Simulation summary

Crystal	Space group	System	Method	Remark	Result
PdGeSeS2	C2/m, monoclinic	point defect V_S, Wyck. 4i, x/a = 0.13, y/b = 0, z/c = 0.96	r2SCAN+rVV10 with HSE06 band edges	-	emission width at 300 K (hole capture at charge -1) 0.27 eV
Cu2Al2Te3S(001) surface	C2, monoclinic	top layer Cu, then Te, from the bulk band edges	DFT-HSE06	-	electron affinity 3.34 eV
GaAl2P3	Cc, monoclinic	point defect Co_Ga	r2SCAN with HSE06 band edges	further charges may be stable	zero phonon line (electron capture at charge 0) 1.75 eV; relaxation energy (electron capture at charge 0) 0.12 eV; emission peak if radiative (electron capture at charge 0) 1.62 eV; emission width at 300 K (electron capture at charge 0) 0.19 eV
GdNi3(01-12) surface	R-3m, rhombohedral	top layer 3 Ni, then Gd	DFT-r2SCAN	-	outer atoms move out from slab middle (Ni) -0.19 Å